Task: estimate the PBE+D3 result for the (11-20) surface plane of Ga2AlAs3 in P3m1 (8.0 Å slab).
Answer: ionization potential (IP) 5.10 eV

Q: What does LDA give for the (100) surface plane of SnSiO4 in Pmn21 (5.9 Å slab)?
A: The electron affinity χ is 6.35 eV.

Task: estimate the r2SCAN result for a sheet of WTe2.
Answer: work function 4.49 eV

Task: estimate the PBE result for the (001) surface plane of WSBr in F-43m (5.0 Å slab).
Answer: surface energy σ 0.27 J/m²

Task: estimate the PBE result for neutral Ge on the Pt site (Ge(Pt)) in PtPd3Ge4 in Pm (32-atom host supercell).
Answer: DOS within ~0.4 eV of E_F 0.344 states/eV per atom

Q: What does LDA give for TiNbC2 in R-3m (remark: doubtful: it includes the strain energy of another functional's geometry)?
A: The E_form is -0.80 eV/atom.

Task: estimate the MACE-MPA-0+D3(BJ) (machine-learned potential) result for CdHfCl6 in R3 (remark: without LO-TO splitting).
Answer: highest-frequency Γ mode without LO–TO splitting 312 cm^-1

Task: estimate the MACE-MPA-0 (machine-learned potential) result for a neutral Si-site vacancy (V(Si)) (next to 1 Ge and 3 Si) in GeSi3 in R3m (28-atom simulation cell, Ge-rich chemical potentials).
Answer: defect formation enthalpy ΔH_f 2.54 eV

Q: What does revPBE give for Rb3InS3 in C2/m?
A: The computed width of the largest electronic gap close to E_F is 2.665 eV and the computed energy gap between occupied and unoccupied states is 2.665 eV.

Q: What does PBEsol give for neutral Ga on the Cu site (Ga(Cu)) in 2H-CuGaO2 (relative to the pure elements, supercell of 32 atoms)?
A: The defect formation enthalpy ΔH_f is 0.16 eV.

Q: What does SevenNet-0+D3(BJ) (machine-learned potential) give for the (110) surface plane of thortveitite-type Mg2As2O7 (15.3 Å slab)?
A: The surface energy σ is 0.75 J/m².

Task: estimate the PW91 result for ZnCdIn4Se8 in C2.
Answer: average volume per atom 28.9 Å³/atom